First-principles data

rev-vdW-DF2 predicts that the reaction SiF3CH3* → CH3* + SiF3* on Si/Ti-terminated Ti5Si3(0001) (remark: the program warned about an electronic state) has a r(C···Si) of the scissile bond in the transition structure of 2.85 Å, an imaginary frequency of the transition state (magnitude, rigid slab) of 76 cm^-1, a net QTAIM charge on the adsorbate in the transition state of -1.26 e and a change in forward activation energy on including zero-point energy of -0.05 eV.

rev-vdW-DF2 gives the reaction SiH3CH3* → CH3* + SiH3* on Si-terminated TaSi2(10-12) precovered with 7.9 CH3O per nm² (1.53 nm² cell) (remark: the layer has a lower arrangement that the search missed; the barrier may be too high, as the path starts above the reactants' lowest state; the surface itself rearranges; counts from the reactant's rearranged layer; the top may be too high, as its layer is in a higher form than the reactant's; the search may have missed a lower arrangement of the layer; may include a further rebuilding of the surface) a r(C···Si) of the scissile bond in the transition structure of 2.15 Å, an imaginary frequency of the transition state (magnitude, rigid slab) of 499 cm^-1, a net QTAIM charge on the adsorbate in the transition state of -0.21 e and a change in forward activation energy on including zero-point energy of -0.03 eV.